Task: estimate the r²SCAN+U result for barium manganite in P-6m2, No. 187.
Answer: electron mass (in the ab plane) 5.7 m_e and electron mass (along c) 13 m_e

Task: estimate the r2SCAN result for Ba7SiO13B3Br in P6_3mc, No. 186.
Answer: electron mass (in the ab plane) 1.7 m_e and electron mass (along c) 1.8 m_e

Q: What does r2SCAN give for Pb2Cd3Se4O12I2 in P2/c, No. 13?
A: The electron mass (along b) is 0.39 m_e, the electron mass (at 3° from c) is 0.56 m_e and the electron mass (at 3° from the normal to the bc plane) is 0.83 m_e.

Q: What does r2SCAN give for Zn2BO3Br in R-3c, No. 167?
A: The electron mass (in the ab plane) is 0.50 m_e and the electron mass (along c) is 0.40 m_e.